Computed values

Formula  Symmetry  Case  Functional  Remark  Result
MoW3Rh8  Cm  Imm2 order  HSE06  doubtful: it includes the strain energy of another functional's geometry  ΔE vs. Cm order 0.516 meV atom⁻¹
Heusler CuNi2Sn  -  at p = 4 GPa  rSCAN  -  N(E) within ~0.2 eV of EF 0.498 states/eV per atom; ⟨vF⟩ 6.715 10⁵ m/s
Cd4S2SeTe  P3m1  -  HSE06+D3(BJ)  -  computed direct gap Eg,dir 0.826 eV
AlSbSi  P3m1  -  r2SCAN  -  mean atomic volume 26.3 A^3/atom
Nb3WS6  R3  -  PBEsol  -  formation enthalpy -0.96 eV per atom
MoNb2O8  Cmm2  at p = 7.5 GPa  r2SCAN  -  longest Mo–neighbour distance in the first coordination sphere 1.883 Å; change in cell volume -4.160 %
B19 MoRh  Pmma  -  SevenNet-0 (machine-learned potential)  -  mean atomic volume 14.9 A^3/atom
AlCu2Se4Tl  C2  -  MACE-MPA-0 (machine-learned potential)  -  mean atomic volume 24.3 A^3/atom